Calculated properties

formula	symmetry	functional	longitudinal wave velocity of the polycrystalline aggregate [km/s]	S-wave velocity of the polycrystalline material [km/s]	θD from the mean sound velocity [K]
Ca1 Mg1 S2	P4/mmm	DFT-PBEsol	6.965	4.148	503.0
ruthenium monoboride	Immm	DFT-PBEsol	7.559	4.151	637.0
As1 Cs2 H4 P1	Imm2	DFT (LDA)	2.962	1.740	211.4
Al1 Mo3 V6 Zn2	Immm	DFT-r2SCAN	5.909	2.581	360.3
Al4 Nb3 Ti1	Pm	DFT-PBEsol	6.511	3.496	458.2
Ca2 Hg1 Si1	Fm-3m	HISS+SOC	4.172	2.561	287.3
Cs1 Li2 Rb1 S4 Zn2	C2	DFT-PBEsol	3.923	2.021	239.4
Al4 Nb1 Y1	F-43m	DFT-HSE06	7.059	4.310	543.0